Formula & Case & Functional & Remark & Smallest bonded Ge–Si distance [Å] & Maximum bond distance r_max(Ge–Si) [Å] & Ge–Ge bond length [Å] & Length of the Ge-Si bond to the adsorbed species [Å] \\
\hline
bare Si0.5Ge0.5(100), with buckled dimers (p(2×2)) & surface Ge atom (bonded to 2 Si and Ge, and to Si of the adsorbate; 0.4 Å below the adsorbate-free surface's top heavy atom) beside reacted trisilylamine (split into SiH3 (on Ge) and H6NSi2 (on Si)), coverage 0.82 per nm² & r2SCAN+rVV10 & one random arrangement of the alloy; other products may be lower & 2.42 & 2.47 & 2.46 & 2.38 \\